First-principles data

Calculations on orthorhombic V2TaNbO8 in #21 (-3% biaxial strain in the (001) plane) with DFT-PBE yield a distance from O to its farthest first-shell neighbor of 2.048 Å and an εzz (z normal to the (001) plane) of 3.220 %.

With DFT-PBEsol, we obtain for rhombohedral Al2PAs in #160 an electron effective mass m* of 0.33 mₑ.